Q: What does HSE06@PBE give for an ultrathin sheet of ZrSSe in P3m1 (2-layer) (remark: doubtful)?
A: The valence band maximum below the vacuum level is 6.24 eV.

Task: estimate the DFT (PBEsol) result for TaNbC$_{2}$ in Pmm2.
Answer: lattice parameter along the a axis 2.858 angstrom, b 3.027 angstrom and lattice constant c 5.243 angstrom

Task: estimate the DFT (PBE) result for t-ZrO$_{2}$.
Answer: calculated width of the largest electronic gap close to E$_{F}$ 3.960 eV and calculated HOMO-LUMO gap 3.960 eV
Measurements on ZrO2 (P42/nmc) find a band gap of 5.8 eV (tetragonal).

Task: estimate the DFT (PBE) result for the (11-20) surface of Cd2SeTe in P3m1 (6.7 Å film) (remark: doubtful: it includes the strain energy of another functional's geometry).
Answer: surface formation energy 0.19 J m⁻²